Calculated properties

r2SCAN meta-GGA predicts that an extra Pt atom in amorphous HfO2 (charge +4, mean over cells' lowest sites) (remark: this method missed its lab check; a learned potential made the glass) has a nearest-neighbour distance from Pt of 1.98 Å.
r2SCAN on HSE06 geometries predicts that C on O's site next to Ga on Hf's site in HfZrO4 in Pc (polar orthorhombic phase, Hf and Zr in alternate (001) planes, charge 0, spin 1/2, on the O site with 2 Hf and 1 Zr at a mean 2.11 Å, about C1 symmetry, nucleus: Zr with 7 O at 2.08 to 2.24 Å, 3.1 Å from the atom with the most spin) (remark: this charge is never the stable one) has an e²qQ/h (⁹¹Zr) of -34.1 MHz and a Voronoi spin population of the atom of 0.012 electrons.
G0W0@ωB97X-D3(BJ)//ωB97X-D3(BJ) predicts that gaseous Ru(EtCp)Me(CO) (name: carbonyl(ethylcyclopentadienyl)(methyl)ruthenium) (remark: not checked against measurements) has an ionisation energy of occupied level 7, counted from the highest, degenerate levels grouped of 12.5 eV, an ionisation energy of occupied level 8, counted from the highest, degenerate levels grouped of 12.7 eV, an ionisation energy of occupied level 9, counted from the highest, degenerate levels grouped of 13.1 eV, an ionisation energy of occupied level 10, counted from the highest, degenerate levels grouped of 13.5 eV, an ionisation energy of occupied level 11, counted from the highest, degenerate levels grouped of 14.0 eV and an ionisation energy of occupied level 12, counted from the highest, degenerate levels grouped of 14.8 eV.
r2SCAN meta-GGA predicts that a Si dangling bond (backed by three Si, a centre of the Pb family) with N in place of the Si near the interface of (110) silicon with a SiO$_{2}$ overlayer (at a depth of 0.8 Å in the Si from interface 2) (remark: one site in one model; not checked against measurements) has a passivation reaction energy (negative if exothermic) exchanging atoms with N2 molecules and Si (Fermi level at mid-gap of Si) of -1.49 eV.
B3LYP-D4/C-PCM predicts that the second intermediate in the aqueous cleavage of the Si-N bond of Si(NH2)2-NH in the ring Si(NH2)2NH(SiH2NH) (a cluster model of silicon nitride) by water (helped by H3PO4) (3 further explicit waters, etchant at 1 mol/L, associative path; at this point: adduct) has a silicon–nitrogen separation along the bond to the leaving group of 1.856 Å.
rev-vdW-DF2 predicts that an ordered monolayer of the phosphonic acid C10H6F17O3P (R-PO(OH)2 → RPO3H* + ½ H2, R = 1H,1H,2H,2H-perfluorodecyl) on bare WC(0001), ending in W (2.28 molecules per nm², 1 per cell) (remark: this kind of calculation missed its lab check; such changes were mostly too negative) has an overlayer-induced change in work function ΔW of -1.69 eV.
ωB97M-V/SMD//B3LYP-D4 predicts that the aqueous cleavage of the Ge-N bond of Ge(OH)3-NHGeH3 (a cluster model of germanium oxynitride) by H2O2 (keeping its O-O bond) (microsolvated by 3 extra waters, 1 mol/L etchant, associative route) (remark: this method missed its lab check) has a contribution of the gas-phase electronic energy to Δ‡G at T = 25 °C of 69.5 kJ/mol, an implicit solvation term in ΔG‡ (25 °C) of -7.1 kJ/mol, a ZPE correction to the activation free energy at 25 °C of -15.8 kJ/mol, a thermal enthalpy contribution to ΔG‡ at 25 °C of -4.3 kJ/mol and a ΔG‡ − ΔH‡ at 25 °C (entropic term, −TΔS‡) of 11.0 kJ/mol.
PBEsol + Kubo-Greenwood predicts that randomly placed Ti atoms on Al sites in Al3Ti in I4/mmm (D022 structure, 3.1 per 100 lattice sites, or 4% of the Al sites, begun with parallel moments, atoms at rest, averaged over directions) (remark: relaxed without spin) has a residual resistivity ρ_↑ of the spin channel parallel to the initial magnetic moments of 150 μΩ cm and a single-spin-channel residual resistivity ρ$_{0}$ (spin antiparallel to the initial magnetisation) of 150 μΩ cm.
rev-vdW-DF2 predicts that an ordered monolayer of the amine C6H7N (R-NH2 → RNH2*, R = phenyl) on bare CoSi2(111), ending in a Si-Co-Si trilayer (3.28 molecules per nm², 2 per cell) (remark: not every molecule is bonded to the surface) has an average number of molecule–surface bonds of 0.5 per molecule and a N(molecule)–Si(surface) bond length of 2.02 Å.
r2SCAN+rVV10 gives a 3-atom Al cluster on TiN(111), with a full layer of F in the places of the next N (lowest form found, unreacted with the surface) (remark: this method missed its lab check; the intact adatom is only metastable; rests on an intact structure that is metastable against reacting with the surface; an idealized termination) an E$_{b}$/n relative to isolated adatoms (positive = attractive) of 0.49 eV and a dissociation energy for loss of one atom as an isolated adatom of 1.29 eV.
PBEsol on rescaled r2SCAN geometries predicts that a freestanding 1.02-nm-diameter nanowire oriented along the [100] direction of cubic triniobium aluminide in Pm$\bar{3}$n, No. 223 (Al$_{6}$Nb$_{18}$ per period, 24 atoms in total) has a N(E$_{F}$) of 1.12 states/(eV atom).
r2SCAN molecular dynamics predicts that the recoil ejection of F from the surface of aminated monoclinic HfO2(001), with 3.8 bridging NH2 and 3.8 bridging OH per nm², then modified (added HF: 5.7 per nm²) (momentum imparted along the outward normal to F lying 2.32 Å below the uppermost atom and held to the surface by 1 F-Hf bond, 1.06 nm² surface cell at 0 K) (remark: not checked against measurements; the fragment may still share charge with the slab where its flight was stopped; from the kinematics of one elastic head-on hit from behind, so not a sputtering threshold) has a minimum He ion energy needed to transfer the threshold recoil energy of 14.6 eV, a minimum Ne ion energy needed to transfer the threshold recoil energy of 8.40 eV, a minimum Ar ion energy needed to transfer the threshold recoil energy of 9.61 eV, a minimum Kr ion energy needed to transfer the threshold recoil energy of 13.9 eV, a minimum Xe ion energy needed to transfer the threshold recoil energy of 19.0 eV and a minimum electron kinetic energy needed to reach the recoil threshold of 68.2 keV.
DFT (PBEsol) gives Sn on Ta's site in Ta in Im-3m (remark: this method missed its lab check) an Ω$_{rel}$ of 3.0 Å³, a strain derivative of the formation energy under tensile biaxial strain in the (110) plane of -37 meV/% and a formation energy change per unit tensile strain under [100] uniaxial stress of -10 meV/%.
rev-vdW-DF2 predicts that the N in-diffusion saddle point for the Al termination of NiAl(100) (N coverage 1.5 atoms/nm², between the most stable surface site and the most stable subsurface site up to 2.15 Å deep) has a greatest distance moved by a host atom of 0.43 Å and a lattice distortion energy of the host of 0.90 eV.
r2SCAN meta-GGA gives an O atom (bonded to 1 In and 3 Zn; 3.54 Å from the defect) at interstitial H (charge +1; as a hydroxyl; nearest metals In at 2.6 Å, Zn at 2.6 Å, In at 2.7 Å, In at 2.7 Å and In at 3.0 Å) in amorphous In-Zn oxide (In:Zn = 2:1) (remark: such values missed their lab check; a learned potential made the glass; includes a lasting rearrangement of the glass) a ¹⁷O QCC (C_Q) of -1.37 MHz and a quadrupolar asymmetry parameter η$_{Q}$ of 0.37.
ωB97M-V/SMD//B3LYP-D4 gives Si-O bond breaking by H2O in the water-solvated SiF$_{3}$-OSi(OH)$_{3}$ cluster model of SiO$_{2}$ (associative pathway in pure water, 6 extra explicit H2O) (remark: this method missed its lab check; in ωB97M-V/SMD it lies below a neighboring minimum, so is no barrier from that side) a G(TS2) − G(separated reactants) for H transfer at 25 °C of -7.6 kJ/mol.